According to r²SCAN, W at the coincidence interface of Mo(110) with Ta-terminated WC-type TaN(0001) (one solute atom per 1.05 nm², matched at 15:14 surface cells, rotated by 0.4°, TaN strained by 1.4% and -0.7%) (remark: not checked against measurements; an idealized interface, with no sites tried inside the TaN; the host has moments that may be an artifact) has a free-surface segregation energy of a solute from a substitutional site in bulk Mo to the Mo fracture surface (negative if bound) of 0.01 eV.
At the r²SCAN level, an O atom (bonded to 1 In, 1 Ga and 1 Zn; 1.73 Å from the defect) at interstitial H (charge +1; as a hydroxyl; nearest metals Ga at 2.3 Å, In at 2.6 Å, Ga at 2.6 Å, Zn at 2.7 Å and Ga at 2.9 Å) in amorphous InGaZnO4 (a-InGaZnO4) (remark: not checked against measurements; a learned potential made the glass; without the cell's charged background, about 0.2 eV higher per unit of positive charge; with the core hole its sign may differ) shows an O 1s binding energy shift in the initial-state approximation, relative to the O mean in the pristine film of 0.12 eV and an initial-state contribution to the O 1s binding energy shift, referenced to the same atom with no defect present of 0.40 eV.
At the rev-vdW-DF2 level, nickel cluster (n = 6) on a bare AlN(10-10) substrate (most stable cluster geometry obtained, surface reaction not included) (remark: the same calculation in r2SCAN+rVV10 missed its lab check) shows an Eb/n relative to isolated adatoms (positive = attractive) of 0.97 eV, an energy required to detach a single atom from the cluster onto the bare surface as an isolated adatom of 1.03 eV, a formation energy per metal atom (reference: bulk metal) of 1.05 eV, a dissociation energy into adsorbed 4-atom and 2-atom clusters of 1.11 eV and a dissociation energy into adsorbed 3-atom and 3-atom clusters of 0.93 eV.
According to B3LYP-D4/C-PCM, aqueous Ga(OH)2(H2O)-OSi(OH)3 (before any attack on the bond shown by the dash) has a Ga-O bond distance (bond to the leaving group) of 1.839 Å.
At the r2SCAN+rVV10 level, dicarbonyl(methylcyclopentadienyl)(nitrosyl)molybdenum adsorbed on bare (0001) face of cobalt (cell footprint 0.84 nm²) shows a molecular E_ads, negative for exothermic adsorption of -3.25 eV.
At the ωB97M(2) with measured sublimation enthalpies level, the reaction MoHCp(CO)3(g) + 1/4 CH3CH2OH(g) → Mo(s) + 13/8 CH2CHCCH(g) + 1/4 CH3CHO(g) + 3/2 CO2(g) (remark: the same calculation in ωB97M-V missed its lab check) shows a reaction enthalpy at 298 K of 2.84 eV.
At the rev-vdW-DF2 level, AlCl3 on O-precovered Ru(0001) (quarter monolayer, hcp hollows, 2×2 periodicity) (coverage 0.99 × 10¹⁴ cm⁻², molecular state) (remark: not checked against measurements) shows an adsorption energy referenced to half a gas-phase Al2Cl6 molecule of -1.57 eV.
At the r2SCAN+rVV10 level, polar orthorhombic (Pca21) HfO2 with uncompensated vacancies on 3.12% of the O sites (stress-free, Hf32O62 cell, single domain, axis 1 the long one and 3 along the polarization as counted from fluorite) shows a clamped-ion piezoelectric constant e33 of 0.62 C/m², an e33, ionic part of -2.27 C/m² and a clamped-ion elastic stiffness C33 of 438 GPa.
According to ωB97M-V//ωB97X-D3(BJ), the gas-phase dissociative electron attachment e⁻ + Si(iBu)Cl3 → Si(iBu)Cl2 + Cl⁻ (remark: not checked against measurements) has a thermochemical threshold at 0 K of 1.27 eV.
According to HSE06, an O atom (bonded to 3 Al at 1.84 to 2.14 Å and 1 In at 2.32 Å; 1.1 Å into the amorphous Al2O3 from the interface) in a stack of amorphous Al2O3 film on bixbyite-phase In2O3(001) (remark: one small model of the interface) has an IAO-derived net atomic charge q(O) in the ground state of -0.85 e.
At the r²SCAN level, a Zn atom (bonded to 5 O; 3.83 Å from the defect) at interstitial H (charge -1; as a hydroxyl; nearest metals In at 2.5 Å, Zn at 2.7 Å, In at 2.7 Å, In at 2.8 Å and In at 3.1 Å) in In-Ga-Zn oxide (amorphous, 3:1:1 metal atomic ratio) (remark: such values missed their lab check; a learned potential made the glass; it may ionize in a larger cell; metals trap two of the electrons, and in HSE06 such forms are almost never as stable as charge +1; includes a lasting rearrangement of the glass) shows a ⁶⁷Zn quadrupole coupling C_Q (eQV_zz/h) of 28.3 MHz and an asymmetry parameter η of the electric field gradient tensor of 0.85.
At the PBE0-D3(BJ) on r2SCAN+rVV10 geometries level, one N2 molecule in a-SiC:H (42 at.% H, Si40C44H60) (most stable location in one simulation box, center-to-nearest-atom distance in undisturbed glass: 2.27 Å, shortest contact: N···H 2.29 Å) (remark: not checked against measurements; the glass is a bond-switching model) shows a ΔE_sol (free gas → dissolved state, negative if exothermic) of 0.03 eV.